Computed values

CH2CHCH adsorbed on Al/Rh-terminated RhAl(110) precovered with 11.9 Al per nm² (1.01 nm² cell) was studied in r2SCAN+rVV10//rev-vdW-DF2 (remark: the same calculation in rev-vdW-DF2 missed its lab check on clean surfaces), where its formation energy w.r.t. CH4(g) + H2(g) equals 2.94 eV and its ΔE_ads relative to the clean surface (positive = weaker adsorption) equals -0.51 eV.

Within HSE06, self-trapped holes (a peroxide at charge +2) in amorphous Ga-Zn oxide (Ga:Zn = 5:1) (mean over sites at the top of the valence band, Fermi level at the conduction band minimum, against the perfect film) (remark: a learned potential made the glass; not checked against measurements, and a related check on crystals missed) is found to have a ΔEf (charge +2) of 5.11 eV.

Within HISS, an O vacancy near the interface of amorphous SiO2 on amorphous InGaZnO4 (5.6 Å into the amorphous SiO2 from interface 1, at a site bonded to 2 Si, Fermi level at the VBM of amorphous InGaZnO4, against O2 molecules) (remark: one site in one model; a lower state of another sort isn't counted; not converged with the cell's size; not checked against measurements) is found to have a ΔEf, charge state +2 of -2.45 eV.

the Al_Si substitutional defect near the Si3N4/Al0.25Ga0.75N interface, polar-face model (0.8 Å into the amorphous Si3N4 from interface 2, the N face, (000-1), of Al0.25Ga0.75N against Si3N4, at a site bonded to 4 N, Fermi level at the VBM of Al0.25Ga0.75N, against fcc Al and Si) was studied in HISS (remark: one site in one model; a hybrid's energy for a metal is a doubtful reference; not checked against measurements), where its ΔEf, charge state 0 equals 1.40 eV and its ΔEf, charge state -1 equals 2.84 eV.

O interstitial in amorphous InGaZnO4 (cooling rate 270 K/ps) (at a site where it rests at charge 0 as a peroxide ion, with O bonded to Zn at 2.00 Å, In at 2.09 Å, and O bonded to In at 2.12 Å, Zn at 2.27 Å, Zn at 2.32 Å, Fermi level at the conduction band minimum, against ½O2) was studied in HSE06 (remark: a learned potential made the glass; not checked against measurements, and a related check on crystals missed; one site in one model; includes a lasting rearrangement of the glass), where its ΔEf (charge -2) equals -1.77 eV.

SiHI2 adsorbate on delta-Ni2Si(100) indexed with b < a < c, Ni termination, precovered with CO at 5.7 nm⁻² (1.05 nm² cell) was studied in optB88-vdW//rev-vdW-DF2 (remark: the same calculation in rev-vdW-DF2 missed its lab check on clean surfaces; the layer rearranges into a higher form than its reference, and a lower one may exist), where its formation energy E_f with respect to gaseous HI, SiH4 and H2 equals -3.12 eV.

Within rev-vdW-DF2, CH3CHCHC adsorbed on Si-terminated hexagonal MoSi2(10-11) (remark: this method missed its lab check) is found to have a formation energy w.r.t. CH4(g) + H2(g) of 3.61 eV.

the N adatom on Ru(0001) with 1.9 1,3-cyclohexadiene molecules per nm² preadsorbed (1.59 nm² cell, chd: 1,3-cyclohexadiene) was studied in RPBE//rev-vdW-DF2 (remark: the same calculation in rev-vdW-DF2 missed its lab check on clean surfaces), where its formation energy w.r.t. NH3(g) + H2(g) equals 0.17 eV.

Within rev-vdW-DF2, CH3CHCHC adsorbed on the Pt (111) facet (remark: this method missed its lab check) is found to have a formation energy w.r.t. CH4(g) + H2(g) of 3.01 eV.

Within rev-vdW-DF2, adsorbed SiHI2 on Si–Ti-terminated C54-TiSi2(131) (lattice constants ordered a < b < c) (remark: this method missed its lab check; some starts fell apart, so it may be short-lived) is found to have a formation energy E_f with respect to gaseous HI, SiH4 and H2 of -3.91 eV.

EtCp adsorbed on Ir(100) was studied in RPBE//rev-vdW-DF2 (remark: the same calculation in rev-vdW-DF2 missed its lab check), where its formation energy w.r.t. CH4(g) + H2(g) equals 6.40 eV.

an O vacancy near the interface of amorphous SiO2 on β-Ga2O3(-201) (2.9 Å into the β-Ga2O3 from interface 1, at a site bonded to 4 Ga, Fermi level at the VBM of β-Ga2O3, against O2 molecules) was studied in HSE06 (remark: one site in one model; not checked against measurements), where its ΔEf, charge state +1 equals 2.11 eV, its ΔEf, charge state 0 equals 4.63 eV and its ΔEf, charge state -1 equals 8.87 eV.

Within RPBE//rev-vdW-DF2, SiH2I on Ni/Si-terminated NiSi(111) in the presence of preadsorbed CH2CHCH2 (1.7 × 10¹⁴ cm⁻²) (1.16 nm² cell) (remark: the same calculation in rev-vdW-DF2 missed its lab check on clean surfaces) is found to have a formation energy E_f with respect to gaseous SiH4, HI and H2 of -1.10 eV and a ΔE_ads relative to the clean surface (positive = weaker adsorption) of 0.06 eV.

Within HISS, interstitial H near the interface of HfO2 on GaAs(110) (0.0 Å into the GaAs from interface 2, the lower (110) face of GaAs against HfO2, bonded to 1 H at charge +1, bonded to 1 Hf at charge -1, Fermi level at the VBM of GaAs, against H2 molecules) (remark: one site in one model; not checked against measurements) is found to have a ΔEf, charge state -1 of 1.80 eV.

Within r2SCAN, interstitial H near the interface of amorphous HfO2 on amorphous In2O3 (3.2 Å into the amorphous In2O3 from interface 1, bonded to 1 O at charge +1, bonded to 1 In at charge -1, Fermi level at the VBM of amorphous In2O3, against H2 molecules) (remark: one site in one model; includes a wider rearrangement of the stack; not checked against measurements) is found to have a ΔEf, charge state 0 of 3.09 eV.

Within r2SCAN, N_O near the a-HfO2/a-In3GaZn2O8 interface (6.4 Å into the amorphous In3GaZn2O8 from interface 1, at a site bonded to 1 Ga + 2 In + 1 Zn, Fermi level at the VBM of amorphous In3GaZn2O8, against N2 molecules and O2 molecules) (remark: one site in one model; not checked against measurements) is found to have a ΔEf, charge state 0 of 4.84 eV and a ΔEf, charge state -1 of 5.76 eV.

Within DD-PBE0, an intact O2 molecule in the interstitial space of amorphous In–Ga–Zn oxide (In/Ga/Zn = 3/1/2) (at a site beside a void where it rests at charge 0 as a triplet O2 molecule, with O bonded to Zn at 2.27 Å, and O bonded to Zn at 2.13 Å, Fermi level at the conduction band minimum, against O2 gas) (remark: a learned potential made the glass; not checked against measurements, and a related check on crystals missed; without dispersion; one site in one model; includes a lasting rearrangement of the glass) is found to have a ΔEf (charge -1) of 0.15 eV and a ΔEf (charge -2) of -0.45 eV.

HCOO* on CH2CHCHCH2-precovered Mo(110), 1.8 CH2CHCHCH2 nm⁻² (1.12 nm² cell) was studied in r2SCAN+rVV10//rev-vdW-DF2 (remark: the same calculation in rev-vdW-DF2 missed its lab check on clean surfaces; the layer has a lower arrangement that the search missed), where its formation energy E_f with respect to gaseous H2O, CH4 and H2 equals -0.25 eV and its ΔE_ads relative to the clean surface (positive = weaker adsorption) equals -0.15 eV.

Within RPBE//rev-vdW-DF2, atomic H adsorbed on Si-terminated IrSi(011) (axes b < a < c) precovered with 5.1 OH per nm² (1.57 nm² cell) (remark: the same calculation in rev-vdW-DF2 missed its lab check on clean surfaces) is found to have an E_f [reference species: H2(g)] of -0.42 eV and a ΔE_ads relative to the clean surface (positive = weaker adsorption) of -0.19 eV.

O atom adsorbed on Rh(211) at an O precoverage of 7.9 nm⁻² (1.78 nm² cell) was studied in optB88-vdW//rev-vdW-DF2 (remark: the same calculation in rev-vdW-DF2 missed its lab check on clean surfaces; the layer rearranges into a higher form than its reference, and a lower one may exist), where its formation energy w.r.t. H2O(g) + H2(g) equals 0.87 eV.

interstitial O in a non-crystalline In-Ga-Zn mixed oxide (In:Ga:Zn = 1:2:1 by moles of metal) (at a site where it rests at charge 0 as a peroxide ion, with O bonded to In at 2.11 Å, Zn at 2.11 Å, and O bonded to Ga at 1.85 Å, In at 2.32 Å, Fermi level at the conduction band minimum, against ½O2) was studied in r2SCAN (remark: a learned potential made the glass; not checked against measurements, and a related check on crystals missed; one site in one model), where its ΔEf (charge -2) equals -1.33 eV.

Within HISS, the F interstitial near the SiO2/Si(001) interface (model 2) (1.3 Å into the Si from interface 1, bonded to 2 Si at charge +1, bonded to 1 Si at charge -1, Fermi level at the VBM of Si, against F2 molecules) (remark: one site in one model; includes a wider rearrangement of the stack; the defect moves or rebonds away from this site; not checked against measurements) is found to have a ΔEf, charge state 0 of -3.53 eV.

interstitial H near the interface of orthorhombic HfO2(100) on amorphous SiO2 (0.9 Å into the amorphous SiO2 from interface 1, bonded to 1 O at charge +1, bonded to 1 Si at charge -1, Fermi level at the VBM of orthorhombic HfO2, against H2 molecules) was studied in HSE06 (remark: one site in one model; the H stays a proton, with its electrons on the stack's own atoms; not checked against measurements), where its ΔEf, charge state 0 equals 2.05 eV.

SiH2F adsorbed on a Si-terminated ZrSi2(021) slab (axes c < a < b) was studied in r2SCAN+rVV10//rev-vdW-DF2 (remark: the same calculation in rev-vdW-DF2 missed its lab check), where its formation energy E_f with respect to gaseous HF, SiH4 and H2 equals -2.33 eV.

Within HSE06, interstitial H near the interface of HfSiO4 on Si(001) (7.9 Å into the Si from interface 2, the lower (001) face of Si against HfSiO4, bonded to 2 Si at charge +1, bonded to 1 Si at charge -1, Fermi level at the VBM of Si, against H2 molecules) (remark: one site in one model; not checked against measurements) is found to have a ΔEf, charge state +1 of 0.87 eV, a ΔEf, charge state 0 of 1.70 eV and a ΔEf, charge state -1 of 2.43 eV.

Zn_Al near the a-Al2O3/a-InGaZn4O7 interface (5.1 Å into the amorphous Al2O3 from interface 2, at a site bonded to 5 O, Fermi level at the VBM of amorphous InGaZn4O7, against hcp Zn and fcc Al) was studied in HISS (remark: one site in one model; a hybrid's energy for a metal is a doubtful reference; not checked against measurements), where its ΔEf, charge state 0 equals 6.28 eV and its ΔEf, charge state -1 equals 7.66 eV.

Within DD-PBE0, F on O's site in amorphous Ga-Zn oxide (Ga:Zn = 1:2) (at an O site originally bonded to Ga at 1.83 Å, Ga at 1.85 Å, Zn at 1.99 Å, Fermi level at the conduction band minimum, against ½F2 and ½O2) (remark: a learned potential made the glass; not checked against measurements; one site in one model; includes a lasting rearrangement of the glass) is found to have a ΔEf (charge +1) of 0.36 eV.

oxygen vacancy near the a-ZrO2/a-SiO2 interface (4.1 Å into the amorphous SiO2 from interface 2, at a site bonded to 2 Si, Fermi level at the VBM of amorphous ZrO2, against O2 molecules) was studied in r2SCAN (remark: one site in one model; not checked against measurements), where its ΔEf, charge state +1 equals 5.10 eV and its ΔEf, charge state 0 equals 5.73 eV.

interstitial O in a non-crystalline In-Ga-Zn mixed oxide (In:Ga:Zn = 1:4:1 by moles of metal) (at a site where it rests at charge 0 as a peroxide ion, with O bonded to Ga at 1.92 Å, Ga at 1.95 Å, and O bonded to Ga at 2.03 Å, Zn at 2.06 Å, Fermi level at the conduction band minimum, against ½O2) was studied in HSE06 (remark: a learned potential made the glass; not checked against measurements, and a related check on crystals missed; a single hole may be bound too weakly; one site in one model; includes a lasting rearrangement of the glass), where its ΔEf (charge -1) equals -0.03 eV.

Within HSE06, V_C near the interface in SiO2/4H-SiC model 3, with SiO2 on both polar faces (0.7 Å into the 4H-SiC from interface 2, the C face, (000-1), of 4H-SiC against SiO2, at a site bonded to 4 Si, Fermi level at the VBM of 4H-SiC, against graphite) (remark: one site in one model; the defect moves or rebonds away from this site; not converged with the cell's size; not checked against measurements) is found to have a ΔEf, charge state +2 of -0.02 eV.

Within optB86b-vdW on r2SCAN geometries, a neutral Al vacancy in Ni2Al3 (P-3m1) (remark: not checked against measurements) is found to have a defect formation energy with the Al chemical potential set to bulk Al of 2.96 eV.

Within HSE06, a near-interface Ge vacancy in SiO2/Si0.5Ge0.5(001) (Si0.5Ge0.5 pseudomorphic to Si) (4.9 Å into the Si0.5Ge0.5 from interface 2, at a site bonded to 2 Ge + 2 Si, Fermi level at the VBM of Si0.5Ge0.5, against Ge) (remark: one site in one model; not checked against measurements) is found to have a ΔEf, charge state 0 of 3.28 eV and a ΔEf, charge state -3 of 5.21 eV.